First-principles data

HSE run on FeSn2 (I4/mcm) (remark: not the ground state) finished: net spin moment = 0.8 μB per atom
r²SCAN run on NiRhF6 (R-3), +2.4% biaxial strain in the (0001) plane finished: net spin moment = 0.4 μB per atom
r²SCAN run on K2VI3F (Immm) finished: net spin moment = 0.4 μB per atom
r²SCAN run on MnRuNiAl (F-43m), +1.5% uniaxial strain along [001] finished: net spin moment = 1.0 μB per atom
r²SCAN run on Cr₃WSb₈ (P422) finished: net spin moment = 0.8 μB per atom
MGGAC run on Mn₂CoB₂ (Cmmm) finished: net spin moment = 1.4 μB per atom
r²SCAN run on ScRhNi₂ (P4/mmm), with the lattice vectors of ScRhPt₂ finished: net spin moment = 0.3 μB per atom
BLYP run on Sr₂MnO₂F₂ (I4/mmm), with the lattice vectors of Sr₂CuO₂F₂ finished: net spin moment = 0.5 μB per atom
r²SCAN run on CoPt₅Fe₂ (I4/mmm) finished: net spin moment = 1.4 μB per atom
OFR2 run on Co3N (P6322) finished: net spin moment = 0.7 μB per atom
GGA-PBEsol run on MnGa₄ (Im3̄m), at 2 gigapascals finished: net spin moment = 0.0 μB per atom
r2SCAN+rVV10 run on CrAu₂Pd (P4/mmm) finished: net spin moment = 1.1 μB per atom
HSE run on TiCo2Ni (P4/mmm) (remark: doubtful) finished: net spin moment = 0.4 μB per atom
HSE run on MnFeCoNi (I4̄m2) (remark: doubtful: it relaxed to a cell whose proportions differ from the given one's by over 8%) finished: net spin moment = 2.4 μB per atom [expt.: MnFeCoNi (fcc, Fm-3m): saturation moment per atom 0.19 μB (as-cast, not at 0 K)]
rMS-RPBEl run on PdNi₂AgCu₂ (Cmmm) finished: net spin moment = 0.2 μB per atom
r²SCAN run on PdNi2Ga (P4/mmm) finished: net spin moment = 0.2 μB per atom
optB86b-vdW+SOC run on AgMnO₂ (C2/m), ε_biax = +2% in the (100) plane (remark: not the ground state) finished: net spin moment = 1.0 μB per atom
EV93 run on Ca4Pt2FeNiN2 (I4/mmm), -0.8% biaxial strain in the (001) plane finished: net spin moment = 0.2 μB per atom
PBEsol+SOC run on ZnMnSn (P4/nmm), with the lattice vectors of MgMnSn finished: net spin moment = 1.1 μB per atom
BEEF-vdW run on Fe₃PbSi₂ (P6̄m2) finished: net spin moment = 0.8 μB per atom
MN15 run on CuSnF₆ (P1̄), ε = -4.5% along [010], all other strain components zero finished: net spin moment = 0.1 μB per atom
optB86b-vdW run on CmNi₂ (Fd3̄m) (remark: not the ground state) finished: net spin moment = 2.3 μB per atom
r²SCAN run on manganese monotelluride (Cmc2₁), ε = +2.4% along [100], all other strain components zero finished: net spin moment = 0.0 μB per atom
WC run on MgCeSn (I4/mmm) finished: net spin moment = 0.3 μB per atom
r²SCAN run on NiPt₃ (R3̄m) (remark: doubtful) finished: net spin moment = 0.4 μB per atom
GGA-PBEsol run on ErTeF (P4/nmm) finished: net spin moment = 0.9 μB per atom
r2SCAN+rVV10 run on Ti2V3S4Se6 (P3m1) finished: net spin moment = 0.2 μB per atom
PBEsol+SOC run on MnSnAl (P4₂/mmc), with the lattice vectors of MnGaAl finished: net spin moment = 0.4 μB per atom
B1WC run on GdRbS₂ (R3̄m) finished: net spin moment = 1.8 μB per atom
HSE run on MnSbO₂I (P2₁/m), with the lattice vectors of CdSbO₂I finished: net spin moment = 1.0 μB per atom
B3LYP run on CaMnS2O8 (C2/m), on the lattice of CaCoS2O8 finished: net spin moment = 0.4 μB per atom
HSE run on Eu2NiPdZn2Al4 (Amm2) finished: net spin moment = 1.4 μB per atom